Calculated properties

1. MoMn5C3 [Cm], (021) surface: r2SCAN meta-GGA surface energy σ 2.05 J/m2
2. Br8 Gd4 H3 Li1 [Pm]: r2SCAN meta-GGA G 18 GPa, Young's modulus of elasticity 43 GPa
3. Ag1 Mn1 O8 Se2 [P-1]: HSE06 hybrid DFT computed E_gap 2.46 eV
4. fluorite-type CoF2: r²SCAN+U computed E_gap 4.70 eV
5. O6 Ru2 Si1 [P21]: r2SCAN meta-GGA D_calc 5.49 g/cc, formation energy with respect to competing phases 50 meV atom⁻¹
6. LaMo3N5 [Pma2]: r2SCAN meta-GGA formation energy per atom -0.96 eV atom⁻¹
7. Bi2AlO5 [P-1]: r²SCAN+rVV10 net magnetization 0.00 μB per atom
8. Ca1 F1 O4 Sc1 Si1 [P212121]: r2SCAN meta-GGA computed E_gap 4.01 eV
9. ZrMnBe2B2 [P-3m1], (0001) surface: r2SCAN meta-GGA surface energy σ 2.43 J/m2
10. CoRhIn2 [Fm-3m], (211) surface: r2SCAN meta-GGA surface energy σ 1.41 J/m2
11. SrNi(SeO4)2 [R-3]: r²SCAN+U G 36 GPa, Young's modulus of elasticity 89 GPa
12. Ni2 O5 Zr1 [P21/c]: r²SCAN+U volume per atom 10.1 A^3/atom
13. Cs6 Li1 Sn7 Tl5 [P1]: r2SCAN meta-GGA formation energy per atom -0.26 eV atom⁻¹
14. Ta1 Te5 Y2 [P-1]: r²SCAN+rVV10 volume per atom 32.2 A^3/atom
15. Ba2Ge [P-62m]: r2SCAN meta-GGA K_0 25 GPa
16. Au5 S4 Sb1 [P-1]: r²SCAN+rVV10 formation energy per atom -0.06 eV atom⁻¹
17. Fr3 Sb1 Te4 [I-43m]: r²SCAN+rVV10 D_calc 5.51 g/cc, formation energy with respect to competing phases 47 meV atom⁻¹
18. Fe1 Pd1 Si1 [Pnma]: r2SCAN meta-GGA G 57 GPa, Young's modulus of elasticity 153 GPa
19. S5 Sb2 Si1 [Cc]: r²SCAN+rVV10 D_calc 3.22 g/cc, formation energy with respect to competing phases 101 meV atom⁻¹, E_coh 3.60 eV atom⁻¹
20. Fe2 Se3 [C2/m]: r²SCAN+rVV10 computed E_gap 0.60 eV
21. Mn4 Ni1 Pt3 [I4/mmm]: r2SCAN meta-GGA G 95 GPa, Young's modulus of elasticity 242 GPa
22. cubic Cs3Sb(111) [Fm-3m]: r²SCAN+rVV10 ionization potential 1.67 eV [experimental value: Cs3Sb (phase not stated): ionisation energy 2 eV (sum of gap and electron affinity)]
23. perovskite MnVO3 [Pnma]: r2SCAN meta-GGA D_calc 5.21 g/cc, E_coh 5.64 eV atom⁻¹, electronic DOS g(E_F) 0.26 per eV per atom
24. Cu1 In3 Te5 [C2]: r²SCAN+rVV10 D_calc 5.85 g/cc, formation energy with respect to competing phases 4 meV atom⁻¹, E_coh 3.12 eV atom⁻¹ [experimental value: Cu1 In3 Te5 (sphalerite, F-43m): density 5.94 g/cm³ (directly measured, not X-ray)]